Computed values

## Y2CoAgBi2 (space group R3m), -1% biaxial strain in the (0001) plane
MACE-MPA-0 (machine-learned potential) results
E$_{strained}$ − E$_{unstrained}$: 1.762 meV per atom
average in-plane stress (tensile positive): -1.161 GPa

## hexagonal Al5 Nb1 (space group P6$_3$22, #182), +0.8% uniaxial strain along [0001]
GGA-PBE results
E$_{strained}$ − E$_{unstrained}$: 0.343 meV per atom
uniaxial stress (tension positive): 0.989 GPa

## monoclinic ordered W$_{0.875}$Mo$_{0.125}$ (space group C2/m, #12), +1.6% uniaxial strain along [010]
GFN1-xTB (tight binding) results
E$_{strained}$ − E$_{unstrained}$: 4.760 meV per atom
uniaxial stress (tension positive): 5.404 GPa

## FeRuCo2Ni2 (space group Pm), +1% uniaxial strain along [010]
PET-OMat-S (machine-learned potential) results
E$_{strained}$ − E$_{unstrained}$: 0.739 meV per atom
uniaxial stress (tension positive): 2.049 GPa

## orthorhombic Hf1 Nb2 O8 Zr1 (space group Amm2, #38), -2% biaxial strain in the (001) plane
r²SCAN results
E$_{strained}$ − E$_{unstrained}$: 17.42 meV per atom
average in-plane stress (tensile positive): -12.85 GPa

## hexagonal Ge1 Ru1 Sc1 (space group P$\bar{6}$2m, #189), -3.6% biaxial strain in the (0001) plane
r²SCAN results
E$_{strained}$ − E$_{unstrained}$: 35.90 meV per atom
average in-plane stress (tensile positive): -9.677 GPa

## orthorhombic O2 Ti1 (space group Pnma, #62), +0.75% shear strain between [100] and [001]
GGA-PBEsol results
E$_{strained}$ − E$_{unstrained}$: 0.055 meV per atom
shear stress τ: 0.176 GPa

## trigonal ordered CdS$_{0.5}$Se$_{0.5}$ (space group P3m1, #156), -1.5% biaxial strain in the (11-20) plane
Stillinger-Weber (force field) results
E$_{strained}$ − E$_{unstrained}$: 4.487 meV per atom
average in-plane stress (tensile positive): -1.855 GPa

## L12 ScAl3 (space group Pm-3m), +0.75% biaxial strain in the (001) plane
PET-OMat-S (machine-learned potential) results
E$_{strained}$ − E$_{unstrained}$: 1.093 meV per atom
average in-plane stress (tensile positive): 1.333 GPa

## CoNi3GeSi3 (space group Pm), +2.4% biaxial strain in the (001) plane, other dimensions held
MACE-MPA-0 (machine-learned potential) results
E$_{strained}$ − E$_{unstrained}$: 15.58 meV per atom
average in-plane stress (tensile positive): 7.891 GPa

## tetragonal Mo4 N4 Ta3 W1 (space group P4mm, #99), -0.75% biaxial strain in the (001) plane
PET-MAD-S 1.6 (machine-learned potential) results
E$_{strained}$ − E$_{unstrained}$: 2.488 meV per atom
average in-plane stress (tensile positive): -4.412 GPa

## monoclinic Al2 Ni1 Pt1 (space group P2$_1$, #4), +0.8% biaxial strain in the (010) plane
MACE-MPA-0 (machine-learned potential) results
E$_{strained}$ − E$_{unstrained}$: 1.525 meV per atom
average in-plane stress (tensile positive): 2.204 GPa

## monoclinic As3 Nb2 P5 W2 (space group Cm, #8), +1% uniaxial strain along [010]
GGA-PBEsol results
E$_{strained}$ − E$_{unstrained}$: 1.166 meV per atom
uniaxial stress (tension positive): 2.197 GPa

## ScSn3Si4 (space group Pm-3m), -1.5% biaxial strain in the (001) plane
PET-OMat-S (machine-learned potential) results
E$_{strained}$ − E$_{unstrained}$: 6.217 meV per atom
average in-plane stress (tensile positive): -3.200 GPa

## rhombohedral Ge4 S1 Sn1 Te4 (space group R3m, #160), +0.8% biaxial strain in the (0001) plane
rev-vdW-DF2 results
E$_{strained}$ − E$_{unstrained}$: 0.874 meV per atom
average in-plane stress (tensile positive): 0.682 GPa

## rhombohedral ordered AlP$_{0.75}$Sb$_{0.25}$ (space group R3m, #160), -1% uniaxial strain along [0001]
GGA-PBE results
E$_{strained}$ − E$_{unstrained}$: 0.965 meV per atom
uniaxial stress (tension positive): -1.309 GPa